Computed values

When a C atom (in C2H6N; bonded to 3 H and N; one of 2 alike) of the adsorbed product of the step SiMe3(NMe2) → SiMe3* + NMe2* on pristine tungsten (110) substrate (at a coverage of 0.88/nm²) is calculated with r²SCAN on r²SCAN+rVV10 geometries (remark: the product may have lower forms), the Bader charge of C (ground state) is 0.35 e, the Bader charge of C (with the core hole, counting its charge) is -0.75 e, the adsorbate's gain of Bader electrons with the core hole (which overstates the charge transfer) is 0.55 and the range of the initial-state C 1s shifts over the like atoms (highest less lowest) is 0.10 eV.
We ran ωB97M-V//ωB97X-D3(BJ) on the gas-phase dissociation BCl(NEt2) → B(NEt2) + Cl (remark: not checked against measurements) and found that its bond dissociation energy at 0 K is 3.65 eV.
When a two-quintuple-layer α-In2Se3 slab with stacking sequence AbBcA-BaCcB and both tetrahedral sides turned away from the van der Waals gap (out-of-plane pressure of 2 GPa, stacking labeled bottom to top, anions in uppercase) is calculated with rev-vdW-DF2 (remark: not checked against measurements; a layer's own planes slip at some shifts, so it may keep its form only by symmetry), the electrostatic potential step (vacuum above minus below) is 50.1 mV, the interlayer shear mode of rigid layers is 18.0 cm-1, the interlayer breathing mode of rigid layers is 31.4 cm-1 and the mean electrostatic potential at the upper layer's atoms minus the lower's is 50.6 mV.
We ran r²SCAN with HSE06 band edges on Mg_i in fluorite calcium fluoride (remark: a lower state may be missing; the carriers may be the host's own; a further charge may be stable) and found that its highest stable charge is 2 e.
We ran r²SCAN+rVV10 on a single molybdenum adatom on Cu(100) whose surface layer is a quarter Zr (remark: this method missed its lab check on metal adatoms; functionals disagree on its spin; the added element's arrangement is assumed; one such structure, met by chance) and found that its adsorption energy from the free atom, once it has entered or rearranged the surface is -5.200 eV.
When the reaction Mo(CH2CHCH2)Cp(CO)2* → Mo(CH2CHCH2)(CO)2* + (Cp)* on Mo(110) precovered with 4.6 NH per nm² (A = 1.75 nm²) is calculated with rev-vdW-DF2 (remark: this method missed its lab check on clean surfaces' barriers; a lower path may have been missed; only an estimate, as no saddle converged; DFT didn't follow the whole path), the activation barrier from the adsorbed reactant is 2.17 eV and the energy of the transition state relative to the gas-phase reactant is -2.60 eV.
We ran r²SCAN on an O atom (bonded to 2 In, 1 Ga and 1 Zn; 3.04 Å from the defect) at an O vacancy (charge +2; the missing O was bonded to 2 In, 1 Ga and 1 Zn; nearest metals Ga at 2.0 Å, Zn at 2.0 Å, In at 2.2 Å, In at 2.7 Å and In at 2.8 Å) in amorphous InGaZnO4 of low density (5.53 g/cm³) (remark: such values missed their lab check; a learned potential made the glass) and found that its quadrupole coupling C_Q of ¹⁷O is -2.68 MHz and its field-gradient asymmetry η is 0.79.
We ran rev-vdW-DF2 on the band of the wag of CH2 bonded to C and N (mixed with the umbrella of CH3 bonded to C; 3 modes per cell) at the reacting site after the step O-H* + Hf(NEtMe)4 → O-Hf(NEtMe)3* + HNEtMe on OH/H-terminated Si(100)-(2×1) (one of each per dimer, all OH on the same side of the dimer row) (simulation cell of 1.2 nm²) (remark: the product may have lower forms) and found that its harmonic wavenumber (intensity-weighted mean) is 1337 cm-1.
When Cd on Ga's site in zinc-blende GaAs (F-43m) (charge -1, no free-carrier scattering, 1e20 defects/cm³) is calculated with r²SCAN + T-matrix and Boltzmann transport (remark: this method missed its lab check on dopants that give free carriers; the defect's scattering is probably a little low), the mean phonon-defect scattering rate (0.5 THz) is 0.018 ns⁻¹, the mean phonon-defect scattering rate (1 THz) is 0.55 ns⁻¹, the mean phonon-defect scattering rate (1.5 THz) is 32 ns⁻¹, the mean phonon-defect scattering rate (2 THz) is 61 ns⁻¹, the mean phonon-defect scattering rate (3 THz) is 41 ns⁻¹ and the mean phonon-defect scattering rate (4 THz) is 2.3 ns⁻¹.
When Ti_Hf in monoclinic hafnium oxide (P21/c, no. 14) (charge +1, spin 1/2, about C1 symmetry, nucleus: O with 1 Ti at 2.07 Å and 2 Hf at 2.23 to 2.27 Å, with the most spin) is calculated with HSE06, the net p spin on the atom (in its PAW sphere) is 0.663 electrons.
When Zn in place of one Si atom 4.4 Å below the Si-terminated tetragonal MoSi2(112) surface is calculated with r²SCAN+rVV10 on rescaled rev-vdW-DF2 geometries (remark: the same calculation in rev-vdW-DF2 missed its lab check on pure metals), the substitution energy (Zn taken from solid Zn, Si returned to solid Si) is 1.18 eV.
When a C atom (bonded to H and 2 C; one of 5 alike) of intact adsorbed MgCp2 on hydroxylated α-Al2O3(0001), with 15.3 bridging OH per nm² (coverage 0.73 per nm²) is calculated with PBEsol ΔSCF on r²SCAN+rVV10 geometries (remark: its lab check passed, but had no case like this; partly dissociated, with a bond stretched by over 18%), the core-level C 1s binding energy (from the vacuum level of the adsorbate-free surface, calibrated to one measured line) is 287.34 eV.
We ran r²SCAN + spin-orbit coupling + Boltzmann transport with a constant mean free path on LaPd2In (P63/mmc, no. 194) (r2SCAN-relaxed structure) (remark: not checked against measurements) and found that its transverse orbital magnetoresistance Δρ/ρ (averaged over three axes, with field times mean free path at 100 T nm) is 3.0 %, its transverse orbital magnetoresistance Δρ/ρ (averaged over three axes, with field times mean free path at 1000 T nm) is 65 %, its longitudinal orbital magnetoresistance Δρ/ρ (averaged over three axes, with field times mean free path at 100 T nm) is 1.2 % and its longitudinal orbital magnetoresistance Δρ/ρ (averaged over three axes, with field times mean free path at 1000 T nm) is 16 %.
We ran HSE06 on r²SCAN geometries on a single interstitial Al atom in a-SiO2 (net charge 0, mean of the cells) (remark: not checked against measurements; a learned potential made the glass; a lower path may be missing; charge or spin leaves the guest in some cells) and found that its barrier to migrate 10 Å from its lowest site is 2.60 eV.
When gaseous ReI (name: rhenium monoiodide) is calculated with binary-encounter-Bethe (BEB) theory on Hartree-Fock orbitals with an ωB97M-V threshold (remark: not checked against measurements; Hartree-Fock's electronic state may differ from DFT's; a ground state's spin is unsure), the total electron-impact ionization cross section at 8 eV is 0.0680 Å², the total electron-impact ionization cross section at 10 eV is 0.577 Å², the total electron-impact ionization cross section at 12 eV is 1.85 Å², the total electron-impact ionization cross section at 15 eV is 3.90 Å², the total electron-impact ionization cross section at 20 eV is 6.64 Å² and the total electron-impact ionization cross section at 30 eV is 9.52 Å².
When a Ga atom (bonded to 5 O; 3.71 Å from the defect) at an O vacancy (charge +2; the missing O was bonded to 2 Ga and 1 Zn; nearest metals Ga at 2.0 Å, Zn at 2.4 Å, Ga at 2.9 Å, Ga at 3.0 Å and Ga at 3.1 Å) in amorphous oxide of Ga and Zn in the atomic ratio 5:1 is calculated with r²SCAN (remark: such values missed their lab check; a learned potential made the glass; includes a lasting rearrangement of the glass), the quadrupole coupling C_Q of ⁷¹Ga is -10.7 MHz and the field-gradient asymmetry η is 0.61.
We ran ωB97M-V//r²SCAN+rVV10 on AlMe3 adsorbed on bare tetragonal SrTiO3(001), TiO2-ended (0.83 intact molecules per nm²) (remark: not checked against measurements; the real surface's reconstruction is left out; at best metastable, as a reacted form is lower in r2SCAN+rVV10) and found that its adsorption energy (against half a free Al2Me6 molecule) is -2.04 eV.
We ran transition-state theory with Eckart tunneling on r²SCAN-D4//ωB97X-D3(BJ) on the gas-phase protolysis Ir(acac)(CO)2 + N2H4 → Ir(NH2NH)(CO)2 + Hacac (Hacac: acetylacetone (enol), acac: acetylacetonate) (remark: the same calculation in ωB97M-V missed its lab check on rates) and found that its log10 of the rate constant in cm³ molecule⁻¹ s⁻¹ (100 °C, high-pressure limit) is -25.3, its log10 of the rate constant in cm³ molecule⁻¹ s⁻¹ (200 °C, high-pressure limit) is -23.0, its log10 of the rate constant in cm³ molecule⁻¹ s⁻¹ (300 °C, high-pressure limit) is -21.4 and its log10 of the rate constant in cm³ molecule⁻¹ s⁻¹ (400 °C, high-pressure limit) is -20.3.
We ran LDA on silicon-doped wurtzite GaN (6.25% of the cation sites) with 2.08% compensating cation vacancies (zero stress, one Ga44Si3N48 special quasirandom structure (SQS)) (remark: not checked against measurements) and found that its static permittivity perpendicular to c (at fixed strain) is 9.85 and its static permittivity along c (at fixed strain) is 10.75.
We ran LDA on Hf0.5Zr0.5O2 (polar orthorhombic Pca2₁) doped with Ca on 3.12% of the cation sublattice and charge-balanced by vacancies on 1.56% of O sites ((001) thin film under +1% epitaxial strain, equal biaxial, one Zr16Hf15CaO63 SQS supercell, single-domain, Cartesian 1 along the longest lattice vector of the polar cell, 3 along +P with fluorite as the zero of polarization) (remark: not checked against measurements) and found that its piezoelectric constant d33,f of a clamped film (along its normal) is -4.75 pm/V.
We ran scalar-relativistic r²SCAN on an isolated neutral In–Bi atom pair (spin-polarized (unrestricted), lowest state found) (remark: spin-contaminated, so the true ground state's may differ) and found that its net number of unpaired spins (0.45 Å apart) is 0.00 and its net number of unpaired spins (0.5 Å apart) is 0.00.
When the reaction O-H* + Ru(C6H6)(chd) → O-Ru(C6H6)(chd·H)* (Ru(C6H6)(chd) = (benzene)(1,3-cyclohexadiene)ruthenium) at a full inhibitor layer of bis(dimethylamino)dimethylsilane (bound by SiMe2(NMe2)2 + H* → SiC4H12N* + C2H7N; 0.7 per nm²) on methyl-terminated amorphous SiO2 with residual OH (2.8 Si-CH3 and 1.4 OH per nm²), a model of SiOCH (surface cell area 1.45 nm², p = 10 Pa) is calculated with transition-state theory on HSE06-D3(BJ)//r²SCAN+rVV10 (remark: not checked against measurements; a spectator ligand has slipped on or left its metal; one patch of a glass that a learned potential made; the slab may have a lower form; with estimated vibrations), the Arrhenius activation energy of the reaction from the adsorbed state (250 °C) is 2.26 eV, the log10 of the rate constant of the reaction from the adsorbed state in s⁻¹ (250 °C) is -10.2, the log10 of the reverse rate constant in s⁻¹ (250 °C) is -1.9 and the log10 of the reaction probability per collision (250 °C) is -21.8.
We ran RPBE//r²SCAN+rVV10 on the reaction CoCp(CO)2 → Co(C5H5)(CO)* + CO* (dissociative adsorption) on clean rhodium (111) surface (surface supercell of 0.99 nm²) (remark: not checked against measurements; its electronic state is in doubt; r2SCAN+rVV10's magnetism here may be an artefact) and found that its adsorption energy before reaction (negative if bound) is -1.04 eV, its reaction energy (from the separated reactants to the product) is -1.51 eV and its reaction energy (from the separated reactants to the product, at the best site found) is -1.58 eV.
When the reaction Ti* + 4 F* + 4 SiCl4(g) → Ti vacancy + TiCl4(g) + 4 SiFCl3(g) at a top Ti atom (originally bonded to 4 O and 2 F) on anatase TiO2(101) covered with 10.3 F per nm² (cell area 1.16 nm²) is calculated with rev-vdW-DF2//r²SCAN+rVV10 (remark: r2SCAN+rVV10 missed its lab check on which materials etch), the overall reaction energy per atom removed is 1.84 eV.